| Crystal | System | Functional | Remark | Lowest segregation energy relative to the same kind of site in bulk CoSi₂ (negative if bound) [eV] |
|---|---|---|---|---|
| Cu substituting for Si at the Σ11 (113)[1-10] symmetric tilt grain boundary in fluorite CoSi2 | 1.07 solute atoms per nm² | GGA-PBEsol | not checked against measurements | -1.22 |